## Cu₂TeS₂Se₂ (Fmm2)
PBE+D3(BJ) results
cell volume per atom: 22.8 Å^3/atom

## Si₇C (P-43m)
DFT-r2SCAN results
cell volume per atom: 17.3 Å^3/atom

## ordered Ta₀.₅Nb₀.₅MoAs₄ (Cm)
DFT-PBEsol results
cell volume per atom: 17.2 Å^3/atom

## HfZrO4 (Cmmm)
MACE-MPA-0 (machine-learned potential) results
cell volume per atom: 13.0 Å^3/atom